Simulation summary

We ran DFT-HSE06 on interstitial Ga in zinc-blende GaP (F-43m) (charge 0, spin 1/2, about Cs symmetry, nucleus: P with 4 Ga at 2.35 to 2.36 Å, 5.31 Å from the atom with the most spin, mean of 2 alike) (remark: this charge is never the stable one; the state is in doubt; the isotropic part lacks core polarization) and found that its ³¹P isotropic hyperfine interaction a_iso is 49.5 MHz and its ³¹P anisotropic hyperfine coupling constant b (A∥ = a + 2b) is 4.08 MHz.